- bare Ru(0001) as against amorphous SiO2 with 4.1 × 10¹⁴ OH/cm², initial uptake of HfI4 after the inhibitor butanal (100 Pa; a layer with a one-molecule gap in each cell wherever it stays), precursor supplied at 10 Pa: transition-state theory on rev-vdW-DF2//r²SCAN+rVV10 (no better than guessing on published processes) (remark: this method missed its lab check on sticking probabilities; first steps on ideal surfaces, not a film's selectivity; one patch of a glass that a learned potential made; the reference surface relaxed to a lower form; the slab has a lower form; this approach missed its lab check on selectivity; uptake on Ru(0001) may be too high) orders of magnitude by which uptake on Ru(0001) is faster than on SiO2 at 150 °C 0.0, orders of magnitude by which uptake on Ru(0001) is faster than on SiO2 at 250 °C 0.0, orders of magnitude by which uptake on Ru(0001) is faster than on SiO2 at 350 °C 0.2